Calculated properties

We ran r²SCAN+rVV10 on RuNb3C2N2 (P3m1) (on the lattice of TaNb3C2N2) and found that its near-Fermi-level density of states (DOS, window half-width ≈ 0.2 eV) is 0.438 states/eV per atom.
We ran v2-sregTM on Ti2Sn (P63/mmc) (remark: doubtful: the average over energy may be far from the value at the Fermi level itself, and can even change the other way) and found that its near-Fermi-level density of states (DOS, window half-width ≈ 0.2 eV) is 0.557 states/eV per atom.
When InB4N3P2 (R3m, #160) is calculated with DFT (r2SCAN), the near-Fermi-level density of states (DOS, window half-width ≈ 0.2 eV) is 0.068 states/eV per atom.
When PdNiAu6 (I4/mmm, #139) (+1% biaxial strain parallel to (001)) is calculated with DFT (r2SCAN), the near-Fermi-level density of states (DOS, window half-width ≈ 0.2 eV) is 0.409 states/eV per atom, the strain energy is 0.297 meV atom⁻¹ and the average in-plane stress (tensile positive) is 0.351 GPa.
When ordered Sn0.6Ge0.4 (Cm, #8) (applied [100]–[010] shear of +3.6%) is calculated with DFT (r2SCAN), the near-Fermi-level density of states (DOS, window half-width ≈ 0.2 eV) is 0.400 states/eV per atom, the strain energy is 3.413 meV atom⁻¹ and the shear stress is 1.096 GPa.
We ran DFT (PBEsol) on TaTi3P4 (C2, #5) (under 12 GPa) and found that its near-Fermi-level density of states (DOS, window half-width ≈ 0.2 eV) is 0.867 states/eV per atom.
We ran TPSS on hexagonal zirconium monoxide (P-62m, #189) (+1% biaxial strain parallel to (0001)) and found that its near-Fermi-level density of states (DOS, window half-width ≈ 0.2 eV) is 0.056 states/eV per atom.
When Sb3Al2P4As (R3m) is calculated with hybrid DFT (HSE06), the near-Fermi-level density of states (DOS, window half-width ≈ 0.2 eV) is 0.052 states/eV per atom.